Ti2Ge (space group I4/mmm, No. 139) / r2SCAN / density 5.873 g/cm³ / mean distance to the nearest neighbour 2.731 Å / lattice constant a 3.325 Å / lattice constant c 8.610 Å / mean distance from the Ge site to its 12 nearest neighbours 2.861 Å